Calculated properties

| crystal | system | functional | remark | result |
|---|---|---|---|---|
| amorphous In-Ga oxide (In:Ga = 1:5) | Ga atom (bonded to 4 O; 2.82 Å from the defect) at an O vacancy holding two H (charge +2; as one H on metal and a hydroxyl; the missing O was bonded to 3 Ga; nearest metals Ga at 1.9 Å, Ga at 2.2 Å, Ga at 2.3 Å, In at 3.5 Å and Ga at 3.7 Å) | LAK on r²SCAN geometries | such values missed their lab check; a learned potential made the glass | C_Q(⁷¹Ga) 21.1 MHz |
| am-Ga2O3 | Ga atom (bonded to 4 O; to 5 O without the defect; 2.05 Å from the defect) at an O vacancy (charge 0; the missing O was bonded to 3 Ga; nearest metals Ga at 1.5 Å, Ga at 1.6 Å, Ga at 2.1 Å, Ga at 3.2 Å and Ga at 3.4 Å) | HSE06 on r²SCAN geometries | such values missed their lab check; a learned potential made the glass | C_Q(⁷¹Ga) 26.1 MHz |
| amorphous In-Ga oxide (In:Ga = 1:2) | Ga atom (neighbours O at 1.81, 1.82, 1.85 and 1.87 Å; nearest metal Ga at 3.14 Å; 2.42 Å from the defect) at interstitial H (charge +1; as a hydroxyl; nearest metals Ga at 2.4 Å, Ga at 2.5 Å, In at 3.0 Å, Ga at 3.2 Å and Ga at 3.3 Å) | r²SCAN | such values missed their lab check; a learned potential made the glass; includes a lasting rearrangement of the glass | C_Q(⁷¹Ga) 9.5 MHz; quadrupolar asymmetry parameter ηQ 0.73 |
| amorphous InGaO_x (In/Ga = 2/1) | Ga atom (bonded to 4 O; 3.12 Å from the defect) at an O vacancy holding one H (charge -1; as H on metal; the missing O was bonded to 2 In and 1 Ga; nearest metals Ga at 1.6 Å, In at 1.9 Å, In at 2.4 Å, In at 3.1 Å and Ga at 3.1 Å) | LAK on r²SCAN geometries | such values missed their lab check; a learned potential made the glass; metals trap two of the electrons, and in HSE06 such forms are almost never as stable as charge +1 | C_Q(⁷¹Ga) -16.9 MHz |
| amorphous GaZnO_x (Ga/Zn = 5/1) | Ga atom (bonded to 4 O; 3.05 Å from the defect) at interstitial H (charge -1; as a hydroxyl; nearest metals Zn at 2.5 Å, Ga at 2.5 Å, Zn at 2.6 Å, Ga at 2.8 Å and Ga at 3.0 Å) | HSE06 on r²SCAN geometries | such values missed their lab check; a learned potential made the glass; metals trap two of the electrons | C_Q(⁷¹Ga) -19.7 MHz |
| a-InGaZnO (In:Ga:Zn = 1:4:1) | Ga atom (neighbours O at 1.82, 1.87 and 1.94 Å; H at 1.57 Å; nearest metal Ga at 3.14 Å; 1.57 Å from the defect) at an O vacancy holding two H (charge +2; as one H on metal and a hydroxyl; the missing O was bonded to 2 Ga and 1 Zn; nearest metals Ga at 1.9 Å, Ga at 2.2 Å, Zn at 2.6 Å, Ga at 3.0 Å and Ga at 3.6 Å) | LAK on r²SCAN geometries | such values missed their lab check; a learned potential made the glass; the sign means little, as η is near 1 | C_Q(⁷¹Ga) -23.1 MHz; quadrupolar asymmetry parameter ηQ 0.91 |
| amorphous GaZnO_x (Ga/Zn = 2/1) | Ga atom (with a share of the trapped electrons; neighbours O at 1.87, 1.89 and 1.94 Å; nearest metal Ga at 2.67 Å; 1.43 Å from the defect) at an O vacancy (charge 0; the missing O was bonded to 2 Ga and 1 Zn; nearest metals Ga at 1.4 Å, Ga at 1.7 Å, Zn at 2.1 Å, Ga at 3.5 Å and Ga at 3.8 Å) | LAK on r²SCAN geometries | such values missed their lab check; a learned potential made the glass; the sign means little, as η is near 1 | C_Q(⁷¹Ga) -13.8 MHz; quadrupolar asymmetry parameter ηQ 0.81 |
| amorphous GaZnO_x (Ga/Zn = 1/1) | Ga atom (bonded to 4 O; 3.42 Å from the defect) at an O vacancy holding one H (charge +1; as H on metal; the missing O was bonded to 1 Ga and 2 Zn; nearest metals Zn at 1.7 Å, Zn at 2.0 Å, Ga at 2.9 Å, Ga at 3.0 Å and Ga at 3.4 Å) | r²SCAN | such values missed their lab check; a learned potential made the glass | C_Q(⁷¹Ga) 9.6 MHz; quadrupolar asymmetry parameter ηQ 0.19 |
| a-InGaZnO (In:Ga:Zn = 3:2:1) | Ga atom (bonded to 4 O; 2.96 Å from the defect) at an O vacancy with one H 2.8 Å away (charge -1; as H on metal; the missing O was bonded to 4 In; the metals nearest to the vacant site are In at 1.7 Å, In at 2.0 Å, In at 2.2 Å, In at 2.4 Å and Ga at 3.4 Å) | r²SCAN | such values missed their lab check; a learned potential made the glass; it may ionize in a larger cell; metals trap two of the electrons, and in HSE06 such forms are almost never as stable as charge +1 | C_Q(⁷¹Ga) 16.8 MHz; quadrupolar asymmetry parameter ηQ 0.20 |
| a-InGaZnO (In:Ga:Zn = 2:3:1) | Ga atom (bonded to 4 O; to 5 O without the defect; 2.30 Å from the defect) at an O vacancy holding two H (charge +2; as one H on metal and a hydroxyl; the missing O was bonded to 1 In, 2 Ga and 1 Zn; nearest metals Ga at 1.8 Å, Ga at 2.3 Å, In at 2.4 Å, Zn at 2.8 Å and Ga at 3.4 Å) | LAK on r²SCAN geometries | such values missed their lab check; a learned potential made the glass | C_Q(⁷¹Ga) -15.9 MHz |